First-principles data

rock-salt InN in #225 was studied in DFT-r2SCAN, where its calculated E_gap equals 0.48 eV. Experimentally, InN (phase not stated) has a band gap of 0.7 eV (typical value).
Within DFT-HSE06, cubic BAs in #216 (+3% equibiaxial strain in (001), other strain components zero) is found to have a calculated E_gap of 1.51 eV. As measured, unstrained BAs (zincblende, F-43m) has a band gap of 1.82 eV.
B2NP in P-4m2 (-1% biaxial strain in the (001) plane) was studied in DFT-PBEsol, where its calculated E_gap equals 0.99 eV.
Within DFT-HSE06, BN in #42 (+1% (010) biaxial strain) is found to have a calculated E_gap of 4.61 eV. In experiments on unstrained BN (phase not stated), the band gap is 6.4 eV (300 K, indirect).